Q: What does DFT-r2SCAN give for tetragonal Cu8P(100) (space group I4/mmm) (t_film = 7.6 Å)?
A: The E_surf is 1.50 J m⁻².

Task: estimate the DFT-PBEsol result for rhombohedral Ag2ZrCl6(11-20) (space group R-3) (t_film = 9.9 Å).
Answer: E_surf 0.21 J m⁻²

Task: estimate the SCAN result for the (11-20) surface of Li4SrAs2 (space group R-3m) (6.6 Å film) (remark: doubtful: it includes the strain energy of another functional's geometry).
Answer: E_surf 0.89 J m⁻²

Q: What does DFT-HSE06 give for the (010) surface of MgMnBi2S4Cl2 (space group C2/m) (3.8 Å film) (remark: not the ground state)?
A: The E_surf is 0.23 J m⁻².

Q: What does BEEF-vdW give for orthorhombic SnSi3C2Ge2(110) (space group Fmm2) (t_film = 12.3 Å) (remark: doubtful: it includes the strain energy of another functional's geometry)?
A: The E_surf is 0.80 J m⁻².

Q: What does PET-OMat-S (machine-learned potential) give for hexagonal Co4PtNi(11-20) (space group P6/mmm) (t_film = 4.0 Å)?
A: The E_surf is 1.93 J m⁻².

Q: What does PET-OMat-S (machine-learned potential) give for hexagonal ScCuIn(11-20) (space group P6_3/mmc) (t_film = 9.0 Å)?
A: The E_surf is 1.27 J m⁻².

Task: estimate the DFT-PBEsol result for tetragonal LaTi2Rh2(100) (space group I4/mmm) (t_film = 8.5 Å).
Answer: E_surf 1.78 J m⁻²

Q: What does DFT-r2SCAN give for monoclinic Ni2Al5(001) (space group C2/c) (t_film = 16.5 Å) (remark: doubtful: it includes the strain energy of another functional's geometry)?
A: The E_surf is 1.74 J m⁻².

Task: estimate the DFT-r2SCAN result for monoclinic Co2Ni3Al2(100) (space group C2/m) (t_film = 7.5 Å) (remark: doubtful: it includes the strain energy of another functional's geometry).
Answer: E_surf 2.31 J m⁻²

Task: estimate the DFT-HSE06 result for trigonal Sc3Ru2Ir(10-10) (space group P-3m1) (t_film = 3.9 Å) (remark: doubtful: it includes the strain energy of another functional's geometry).
Answer: E_surf 2.14 J m⁻²

Task: estimate the DFT-PBEsol result for rhombohedral HgSbAs(11-20) (space group R3m) (t_film = 3.9 Å).
Answer: E_surf 0.36 J m⁻²

Q: What does DFT-HSE06 give for the (101) surface of V4SiSb2 (space group I4/mcm) (8.4 Å film) (remark: doubtful: it includes the strain energy of another functional's geometry)?
A: The E_surf is 1.55 J m⁻².

Q: What does DFT-PBEsol give for tetragonal ordered Ba2.5Ca0.5Mg2(101) (space group P4/mmm) (t_film = 16.7 Å)?
A: The E_surf is 0.53 J m⁻².

Q: What does HISS give for the (100) surface of Rb2CuAuCl2Br4 (space group I4/mmm) (3.7 Å film) (remark: doubtful: it includes the strain energy of another functional's geometry)?
A: The E_surf is 0.10 J m⁻².

Task: estimate the BEEF-vdW result for tetragonal Cr2CoB2(101) (space group P4/mbm) (t_film = 9.1 Å) (remark: doubtful: it includes the strain energy of another functional's geometry).
Answer: E_surf 3.55 J m⁻²

Task: estimate the DFT (LDA) result for trigonal In3AlAs2Sb2(11-20) (space group P3m1) (t_film = 6.6 Å) (remark: doubtful: it includes the strain energy of another functional's geometry).
Answer: E_surf 0.50 J m⁻²

Q: What does DFT-r2SCAN give for the (110) surface of Zr2FePd (space group P4/mmm) (6.8 Å film)?
A: The E_surf is 1.67 J m⁻².

Task: estimate the DFT-r2SCAN result for the (100) surface of CdZn2Te3 (space group Cmc21) (19.7 Å film).
Answer: E_surf 0.26 J m⁻²

Q: What does DFT-PBEsol give for tetragonal Pt2AuGa2(100) (space group P4/mbm) (t_film = 11.1 Å)?
A: The E_surf is 1.49 J m⁻².

Task: estimate the MACE-MPA-0 (machine-learned potential) result for monoclinic MgPb6S7(001) (space group C2/m) (t_film = 9.1 Å).
Answer: E_surf 0.17 J m⁻²

Q: What does DFT-HSE06 give for tetragonal HfZrTa2Si2(100) (space group I4mm) (t_film = 3.8 Å) (remark: doubtful: it includes the strain energy of another functional's geometry)?
A: The E_surf is 2.62 J m⁻².

Task: estimate the r2SCAN+SOC result for tetragonal ordered W0.5Mo0.5Pt2(110) (space group P4/mmm) (t_film = 7.8 Å) (remark: doubtful: it includes the strain energy of another functional's geometry).
Answer: E_surf 2.65 J m⁻²

Task: estimate the mBEEF result for the (100) surface of LaBi2Sb2 (space group Cmcm) (9.0 Å film) (remark: doubtful: it includes the strain energy of another functional's geometry).
Answer: E_surf 0.52 J m⁻²

Task: estimate the DFT-r2SCAN result for tetragonal Ga2BAs3(100) (space group I-4m2) (t_film = 5.6 Å).
Answer: E_surf 0.82 J m⁻²

Task: estimate the DFT-PBEsol result for trigonal AuNiBi2(10-10) (space group P-3m1) (t_film = 7.5 Å).
Answer: E_surf 0.62 J m⁻²

Q: What does HISS give for tetragonal VPtGa(110) (space group I4mm) (t_film = 9.8 Å) (remark: doubtful: it includes the strain energy of another functional's geometry)?
A: The E_surf is 1.87 J m⁻².

Task: estimate the DFT-r2SCAN result for the (010) surface of BaPd2SnSb (space group P21/m) (7.0 Å film).
Answer: E_surf 0.79 J m⁻²

Task: estimate the BEEF-vdW result for cubic TiMnRhCo(110) (space group F-43m) (t_film = 8.4 Å) (remark: doubtful: it includes the strain energy of another functional's geometry).
Answer: E_surf 2.01 J m⁻²

Task: estimate the r2SCAN+SOC result for cubic TiV2Ru(110) (space group F-43m) (t_film = 8.5 Å).
Answer: E_surf 2.60 J m⁻²

Q: What does DFT-r2SCAN give for orthorhombic FeCo5(010) (space group Cmmm) (t_film = 15.8 Å)?
A: The E_surf is 2.56 J m⁻².

Task: estimate the DFT-r2SCAN result for wolframite-type scandium orthotantalate(110) (t_film = 11.0 Å).
Answer: E_surf 1.61 J m⁻²